According to DFT-PBEsol, polar orthorhombic (Pca21) ZrO2 with N on 3.12% of the anion sites and compensating vacancies on 1.56% of the O sites ((001) film at 0% biaxial strain, Zr32O61N2 cell, uniform polarization reversal with the polar and spacer layers swapping roles) (remark: not checked against measurements) has a ferroelectric switching barrier of 49.6 meV per formula unit, an energy of the polarization-reversed state with respect to the starting state, for a fixed dopant arrangement of 34.2 meV per formula unit and a spontaneous polarisation along c, taken as half the switched charge of 51.2 μC cm⁻².

According to DFT-r2SCAN, an O atom (bonded to 1 In, 2 Ga and 1 Zn; 3.52 Å from the defect) at interstitial H (charge +1; as a hydroxyl; nearest metals Ga at 2.4 Å, Zn at 2.4 Å, Ga at 2.9 Å, Zn at 3.0 Å and In at 3.3 Å) in a-In–Ga–Zn–O with cation ratio In:Ga:Zn = 2:1:2 (remark: such values missed their lab check; a learned potential made the glass; the sign means little, as η is near 1) has a ¹⁷O quadrupolar coupling constant C_Q of -1.90 MHz and a quadrupole asymmetry parameter η of 0.96.

At the optB88-vdW//rev-vdW-DF2 level, SiH2I adsorbed on Ni/Si-terminated NiSi(111) precovered with 7.8 Ni per nm² (1.16 nm² cell) (remark: the same calculation in rev-vdW-DF2 missed its lab check on clean surfaces; a bond is so stretched that an adsorbate may be little more than its pieces) shows a formation energy referenced to gas-phase SiH₄, HI and H₂ of -3.17 eV and a change in adsorbate binding energy from the clean surface (positive = weakened, negative = strengthened) of -1.29 eV.

According to rev-vdW-DF2, a cluster of 2 Ni atoms on adsorbate-free Ge(100) in the p(2×2) buckled-dimer reconstruction (lowest form found, including any reaction with the surface) (remark: the same calculation in r2SCAN+rVV10 missed its lab check; an atom lies within the surface; the lowest form lies wholly beneath the top layer; it reacts with the surface, and a lower structure may well be missing) has an average adatom–adatom binding energy per atom of the cluster, isolated-adatom reference (positive = attractive) of -0.30 eV.

According to transition-state theory with Eckart tunneling on PBE0-D3(BJ)//ωB97X-D3(BJ), the gas-phase protolysis TaH3(CH3O)2 + H2 → TaH4(CH3O) + CH3OH (remark: the same calculation in ωB97M-V missed its lab check on rates) has a log₁₀ of the rate coefficient in cm³ molecule⁻¹ s⁻¹ at 100 °C in the high-pressure limit of -34.4, a log₁₀ of the rate coefficient in cm³ molecule⁻¹ s⁻¹ at 200 °C in the high-pressure limit of -28.5, a log₁₀ of the rate coefficient in cm³ molecule⁻¹ s⁻¹ at 300 °C in the high-pressure limit of -24.8 and a log₁₀ of the rate coefficient in cm³ molecule⁻¹ s⁻¹ at 400 °C in the high-pressure limit of -22.6.

At the r2SCAN+rVV10 level, a near-interface V_Se in a-Al₂O₃/1L WSe₂ (1.6 Å into the monolayer WSe2 from interface 1, at a site bonded to 3 W) (remark: one site in one model; includes a wider rearrangement of the stack; the same calculation in HSE06 missed its lab check) shows a (0/-1) charge transition level above the VBM of monolayer WSe₂ of 1.07 eV.

At the PBE0-D3(BJ) on r2SCAN+rVV10 geometries level, the reaction Si-C + HCl → Si-Cl + H-C of one molecule with one Si-C bond in amorphous Si-O-C network in which 9% of the atoms are C and none are H (model stoichiometry Si₄₂C₁₀O₆₄) (at one 1.88 Å bond picked for a low transition state, with the attacked Si bonded to 2 O and 2 C, and the leaving C to 4 Si at angles of 87°, 109° and 139° to the bond) (remark: barely checked against measurements; the glass is a bond-switching model; probably about 0.2 eV too low, to judge by coupled cluster on molecules) shows a relative TS energy ΔE_TS (w.r.t. the gas-phase reactant and guest-free glass) of 1.49 eV and an E_a (from the molecule's lowest state next to the bond) of 1.92 eV.

At the r2SCAN+rVV10 with HSE06 band edges level, Ge(Bi) in rhombohedral bismuth(III) selenide (with the pure elements as reservoirs) (remark: not checked against measurements) shows a formation energy (E_F = E_g/2) of 0.90 eV and a favored charge state for the Fermi level at the gap center of -1 e.

At the harmonic transition-state theory on r2SCAN+rVV10//rev-vdW-DF2 level, the Si₃H₈* → SiH₃SiHSiH₃* + H* step on Si-terminated NiSi₂(111) at a PF₃ precoverage of 1.7 nm⁻² (1.15 nm² cell) (remark: the same calculation in rev-vdW-DF2 missed its lab check on clean surfaces' barriers) shows a 200 °C forward rate constant, log10(k/s⁻¹) of 7.0, a 300 °C forward rate constant, log10(k/s⁻¹) of 7.9, a 400 °C forward rate constant, log10(k/s⁻¹) of 8.6 and a log10(reaction probability per collision from the gas) at 300 °C, site blocking by the layer ignored of -4.0.

At the harmonic transition-state theory on r2SCAN+rVV10//rev-vdW-DF2 level, the reaction Ni(CH2CHCH2)(Cp)* → Ni(CH2CCH2)(Cp)* + H* on Ni-terminated δ-Ni2Si(100) (axes b < a < c) (remark: the same calculation in rev-vdW-DF2 missed its lab check on barriers; an adsorbate's ring lies on the surface, and has nearly left its metal; the barrier may be too low, as DFT didn't follow the whole path; DFT didn't follow the whole path) shows a 200 °C forward rate constant, log10(k/s⁻¹) of -1.2, a 300 °C forward rate constant, log10(k/s⁻¹) of 1.3, a 400 °C forward rate constant, log10(k/s⁻¹) of 3.1 and a log10 of the reverse rate constant in s⁻¹ at 300 °C, per site at unit coverages of 3.5.

At the DFT-HSE06 level, C(In) in InAl₃P₄ (P-43m) (an ordered alloy) (remark: a charge may not be stable; this method missed its lab check on levels) shows a zero-phonon transition energy for hole capture by the q = 0 defect of 1.71 eV, a reorganization energy for hole capture by the q = 0 defect of 0.88 eV, an average phonon energy for hole capture in charge state 0 of 24 meV, a lower bound on the electron–phonon coupling strength (Huang–Rhys S) for hole capture at defect charge 0 of 36.9, a classical barrier ΔE_b for non-radiative hole capture in the 0 charge state of 0.20 eV and a peak emission energy E_em for hole capture at charge 0 (if radiative) of 0.83 eV.

According to RPBE//r2SCAN+rVV10, the etch step (*O)3Si(OH) + H2O(g) + H2O(g) → (*O)2Si(OH)2 + *OH + H2O(g) (H2O breaking the Si-O back bond, with a second H2O as the proton's relay) on NH₂-terminated α-cristobalite SiO₂(101) at 4.9 NH₂ nm⁻² (1.63 nm² cell) (remark: r2SCAN+rVV10 missed its lab check on barriers; a lower path may exist; the surface is metastable, as it has a lower form) has an intrinsic activation barrier (referenced to the adsorbed reactants) of 2.12 eV, a TS energy relative to isolated reactants of 1.66 eV and a reverse barrier from the adsorbed products of 0.46 eV.

At the DFT-PBEsol level, the band of the C-H stretch of CH2 bonded to C and two Ru (the higher in wavenumber of 2 such; one mode per cell) at the reacting site after the step ZnEt2 → ZnEt* + Et* on (2×2)-O/Ru(0001), 0.25 ML in hcp hollow sites (1.0 nm² cell) (remark: the product may have lower forms) shows an avg. bond length (stretching bonds) of 1.107 Å.

According to LAK on r2SCAN geometries, c-Ge (Fd-3m) at a substitutional Cd doping level of 6.8×10²⁰ cm⁻³ (atomic fraction 1.56%) (periodic array of neutral dopants, at the undoped r2SCAN lattice, no spin-orbit coupling, conduction band edge taken at L) (remark: the same calculation in HSE06 missed its lab check) has a theoretical dopant-induced band-gap change ΔE_g between host-derived band edges of -0.237 eV.

According to PBEsol with a finer k-mesh on r2SCAN+rVV10 geometries, a short-circuited CoAl(110)/HfO₂(001)/CoAl(110) capacitor with a ferroelectric Pca2_1 film (8 cation planes thick, CsCl-type CoAl strained to fit the film, abrupt single-domain model, polarization counted from cubic fluorite) (remark: the same calculation in r2SCAN+rVV10 missed its lab check; the electrode is strained by up to 7.3%; includes any change in the interface's bonding) has an electron barrier with polarization pointing away from the electrode minus that with it pointing toward the electrode of -1.17 eV.

According to binary-encounter-Bethe (BEB) theory on G0W0 levels//ωB97X-D3(BJ), gaseous SiBr(OMe)3 (name: bromotrimethoxysilane) (remark: this method missed its lab check) has a maximum total EI cross section of 20.6 Å².

According to r2SCAN+rVV10, the reaction Sr-O + HF → Sr-F + H-O of one molecule with one Sr-O bond in SrTiO₃ with an amorphous structure (at one 2.65 Å bond picked as typical, with the attacked Sr bonded to 7 O, and the leaving O to 1 Ti and 3 Sr at angles of 101°, 116° and 125° to the bond, before the molecule comes) (remark: a learned potential made the glass) has a Bader effective charge of the Sr being attacked of 1.66 e and an atoms-in-molecules (AIM) net charge of the leaving oxygen of -1.32 e.

According to DFT-HSE06, a normal Si-Si bond with an extra F atom near the interface of SiO₂ on the (001) face of Si₀.₅Ge₀.₅ strained to Si (1.6 Å into the Si0.5Ge0.5 from interface 1) (remark: one site in one model; the passivant doesn't stay bonded at the defect; its depth differs with its charge; this method missed its lab check) has a 73Ge isotropic hyperfine interaction at the main spin-bearing atom, charge state 0 of -64.9 MHz.

According to RPBE on r2SCAN geometries, amorphous Mo₂C with one Mo atom replaced by W (mean over sites) (remark: not checked against measurements; a learned potential made the glass; sites were chosen for an easy hop of the host's atom) has a binding energy to a neighboring Mo vacancy (positive = attractive) of -0.02 eV, a migration barrier into a neighboring Mo vacancy of 0.97 eV and a ΔE_a vs Mo self-diffusion, vacancy hop (barrier difference − binding) of 0.17 eV.

At the r2SCAN with semicore states level, a Ga atom (bonded to 5 O at 1.84 to 2.02 Å) in a-In-Ga-O (cation ratio In:Ga = 1:1) (defect-free, quenched sample 5) (remark: such values missed their lab check; a learned potential made the glass; the sign means little, as η is near 1) shows a ⁷¹Ga NMR quadrupolar coupling parameter C_Q of -9.4 MHz.

According to r2SCAN + transition-state theory with a kT/h prefactor, an O vacancy near the interface of amorphous SiO2 on β-Ga2O3(-201) (1.5 Å into the amorphous SiO2 from interface 1, total charge +1, reaction: among the atoms of Si-H-Si, a step that breaks Ga-O, O-Si and Si-H and forms Ga-O, Ga-O and O-H) (remark: one path at one site in one model; a more direct path may be much lower; may include a change elsewhere in the stack; not checked against measurements) has a log10 of the ZPE-corrected forward rate constant in s⁻¹ at 125 °C of -23.0, a log10 of the ZPE-corrected forward rate constant in s⁻¹ at 400 °C of -8.1, a decadic logarithm of the ZPVE-corrected rate constant of the reverse reaction in s⁻¹ at 125 °C of -4.0 and a decadic logarithm of the ZPVE-corrected rate constant of the reverse reaction in s⁻¹ at 400 °C of 3.2.

At the G0W0@ωB97X-D3(BJ)//ωB97X-D3(BJ) level, gaseous Mo(NtBu)(OH)2 (name: (tert-butylimido)dihydroxomolybdenum) (remark: not checked against measurements; a ground state's spin is unsure) shows a BE of occupied level 7 (levels counted from the highest, degeneracies grouped) of 12.5 eV, a BE of occupied level 8 (levels counted from the highest, degeneracies grouped) of 12.5 eV, a BE of occupied level 9 (levels counted from the highest, degeneracies grouped) of 13.3 eV, a BE of occupied level 10 (levels counted from the highest, degeneracies grouped) of 13.4 eV, a BE of occupied level 11 (levels counted from the highest, degeneracies grouped) of 14.1 eV and a BE of occupied level 12 (levels counted from the highest, degeneracies grouped) of 15.4 eV.

At the optB86b-vdW on r2SCAN geometries level, Ga migration by the vacancy mechanism in RuAl (Pm-3m) (on Al's site, paired with a vacancy of Al) (remark: not checked against measurements; a structure wasn't relaxed in its final electronic state; the vacancy wasn't relaxed in its final electronic state; in the lowest pair an atom of Ru has filled the Al vacancy and left its own site empty) shows a binding energy of the solute–vacancy pair (positive values mean binding) of 0.13 eV.

According to DFT-r2SCAN, iron diffusing by the vacancy mechanism in Ta₂AlC (P6₃/mmc) (on Al's site, paired with a vacancy of Al) (remark: not checked against measurements; activation energies built on it missed their lab check) has a migration barrier within the (001) plane of 0.81 eV and an energy of the highest solute–vacancy exchange transition state above the lowest-energy solute–vacancy pair of 0.81 eV.